Calculated properties

We ran DFT-PBEsol on NaCrO2 [No. 12] (on the lattice of CuCrO2) and found that its magnetic moment per atom is 0.00 μB/atom. We ran DFT-PBEsol on Co2AlO4 spinel and found that its density ρ is 5.134 g/cm³, its average nearest-neighbour interatomic distance is 1.851 Å, its lattice constant a is 8.145 Å and its average distance from the Co site to its 6 nearest neighbors is 2.026 Å. We ran DFT (LDA) on Mo3Ni [No. 221] and found that its atomic volume is 13.7 Å³ per atom. When Ni3Fe [No. 139] is calculated with PET-OMat-S (machine-learned potential), the E_f is -0.07 eV atom⁻¹. We ran DFT (r2SCAN) on Sc2GeHfO7 [No. 8] and found that its harmonic mean of the directional hole effective masses is 3.230 mₑ. When Ga7P4As3 [No. 146] (-0.5% biaxial strain in the (0001) plane) is calculated with DFT-PBEsol, the out-of-plane strain normal to (0001) is 0.227 %. When CoNi3B2 [No. 42] is calculated with DFT-PBE, the atomic volume is 8.7 Å³ per atom. When Ge3Si3N8 [C2] (+1% uniaxial strain along [100], other dimensions held) is calculated with PBEsol+D3(BJ), the me* is 0.37 mₑ.